formula  space group  case  functional  remark  result
tetragonal CdPb<sub>4</sub>Te<sub>5</sub>  I4/m, No. 87  -  PET-OMAD-S (machine-learned potential)  -  formation energy from the elements -0.3 eV per atom
AgTlTe  Pnma  (010) surface, 7.3 Å film  MACE-MPA-0 (machine-learned potential)  -  γ<sub>surf</sub> 0.2 J/m^2
monoclinic NbTaLu<sub>2</sub>O<sub>8</sub>  P2, No. 3  -  r²SCAN  -  avg. distance from Lu to its 8 NNs 2.330 angstrom
monoclinic Al<sub>2</sub>Ga<sub>2</sub>InAs<sub>5</sub>  Cm, No. 8  v<sub>As</sub>[0] (next to 1 Al and 3 In), 30-atom supercell  LDA  -  calculated largest eigenvalue gap in the neighborhood of the Fermi level 0.338 eV; calculated energy of the lowest unoccupied state relative to the highest occupied state 0.000 eV
cubic NbSeBr(001) slab  F-43m, No. 216  15.5 Å thin film  GGA-PBEsol  -  γ<sub>surf</sub> 0.2 J/m^2
trigonal Ti<sub>3</sub>Se<sub>4</sub>Te<sub>2</sub>  P-3m1, No. 164  -  GGA-PBEsol  -  DOS within ~0.4 eV of E<sub>F</sub> 0.427 states/eV per atom
monoclinic MoWSe<sub>4</sub>  Cm, No. 8  2D sheet, thickness of 2 layers  rev-vdW-DF2  doubtful  ionization energy 5.3 eV
orthorhombic PtSi  Pnma  Sb substituting for Si, 25% Sb  LDA  -  DOS within ~0.4 eV of E<sub>F</sub> 0.303 states/eV per atom
SnSSe  Cm  -  PET-OMat-S+D3(BJ) (machine-learned potential)  -  mean atomic volume 24 Å³ per atom
Cd3Hg3Se2Te4  P1  Al substituting for Hg (site 1 of 3), 1 in 6  GGA-PBEsol  -  ΔE<sub>sub</sub> -0.1 eV
triclinic SiGe  P1, No. 1  v<sub>Ge</sub>[0] (site 4 of 4), 32-atom supercell  GGA-PBE  -  calculated energy of the lowest unoccupied state relative to the highest occupied state 0.000 eV
monoclinic Cd<sub>2</sub>SSe  Cm, No. 8  S<sub>i</sub>[0], 36-atom supercell  HSE06@PBE  -  calculated largest eigenvalue gap in the neighborhood of the Fermi level 1.573 eV; calculated energy of the lowest unoccupied state relative to the highest occupied state 1.573 eV